First-principles data

We ran DFT (LDA) on AgCu<sub>2</sub>Al<sub>4</sub> (Cmmm) and found that its DOS within ~0.2 eV of E<sub>F</sub> is 0.307 states/eV per atom.